First-principles data

When an atomically thin sheet of ordered Bi2Te0.5S2.5 is calculated with HSE (remark: doubtful: it includes the strain energy of another functional's geometry), the enthalpy of mixing from the two-dimensional end members Bi2Te3 and Bi2S3 of the same structure type is 50.13 meV per atom.